Compound & Space group & Method & Density of electronic states g(E) within roughly 0.2 eV on either side of the Fermi level [states/eV per atom] \\
\hline
cubic Nb$_6$RuAu & Pm$\bar{3}$ & mBEEF & 0.731 \\